Simulation summary

Calculations on Zr_S defect in a free-standing 1T-ZrS₂ monolayer with r2SCAN+rVV10 (remark: such values missed their lab check) yield a transition level ε(+2/+1) measured from the VBM of 0.77 eV, a transition level ε(+2/+1) measured down from the CBM of 0.76 eV, an ε(+2/+1) vs. vacuum of -6.03 eV, a transition level ε(-1/-2) measured from the VBM of 2.05 eV, a transition level ε(-1/-2) measured down from the CBM of -0.52 eV and an ε(-1/-2) vs. vacuum of -4.75 eV.
Calculations on substitutional N at the O site in low-density amorphous InGaZnO₄ (ρ = 5.24 g/cm³) (O site, original bond lengths 1.91 Å (Ga), 1.95 Å (Zn), 2.17 Å (In)) with HSE06 hybrid DFT (remark: a learned potential made the glass; not checked against measurements, and a related check on crystals missed; one site in one model) yield a transition level ε(+1/-1) measured from the VBM of 1.20 eV.
In the lab, BN (cubic, F-43m) shows a defect level below the conduction band of 0.32 eV (single crystal, for S, donor, activation energy). Calculations on nitrogen-site sulfur (S_N) in c-BN with r2SCAN with HSE06 band edges + a hydrogenic model with r2SCAN's band mass (remark: the host's gap may be too narrow; this method missed its lab check) yield a transition level ε(+1/0) measured from the VBM of 5.68 eV and a transition level ε(+1/0) measured down from the CBM of 0.11 eV.
With G0W0 from r2SCAN + r2SCAN relaxation energies, we obtain for carbon-site zirconium (Zr_C) in 4H-SiC (P6₃mc) (Wyckoff 2a site, 4-fold coordinated by Si, mean neighbour distance 1.89 Å) (remark: less sure for a partly filled d or f shell; a charge may not be stable; an unsure finite-size correction; the host's gap may be too narrow; not converged with the cell's size; not checked against measurements) a transition level ε(+4/+3) measured from the VBM of 0.31 eV.
With HSE06 hybrid DFT, we obtain for the hafnium–oxygen complex (Hf_Al–O_N) in AlN (lowest formation energy configuration for each q) (remark: not checked against measurements) a transition level ε(+1/0) measured from the VBM of 4.19 eV, a pressure derivative of the (+1/0) level position above the valence-band maximum of 22 meV/GPa and a d(EC − ET)/dp, +1/0 level of 21 meV/GPa.
With r2SCAN+rVV10 on r2SCAN geometries, we obtain for the Mo interstitial defect in hydrogenated amorphous silicon nitride with excess Si (SiN:H, 13 at.% H) (ground-state site in each structural model, averaged over models) (remark: not checked against measurements; the glass is a bond-switching model) a transition level ε(+2/+1) measured from the VBM of 0.12 eV and a transition level ε(+1/0) measured from the VBM of 0.78 eV.
With r2SCAN with HSE06 band edges, we obtain for silicon-site tin (Sn_Si) in quartz (SiO₂) (P3₂21) (remark: a charge may not be stable; the host's gap may be too narrow) a transition level ε(0/-1) measured from the VBM of 6.11 eV, a transition level ε(0/-1) measured down from the CBM of 1.68 eV, a transition level ε(-1/-2) measured from the VBM of 6.26 eV and a transition level ε(-1/-2) measured down from the CBM of 1.53 eV.
Calculations on fluorine-site arsenic (As_F) in tetragonal MgF₂ with r2SCAN with HSE06 band edges (remark: the host's gap may be too narrow) yield a transition level ε(+1/0) measured from the VBM of 5.29 eV, a transition level ε(+1/0) measured down from the CBM of 4.18 eV, a transition level ε(0/-1) measured from the VBM of 6.87 eV, a transition level ε(0/-1) measured down from the CBM of 2.60 eV, a transition level ε(-1/-2) measured from the VBM of 7.73 eV and a transition level ε(-1/-2) measured down from the CBM of 1.74 eV.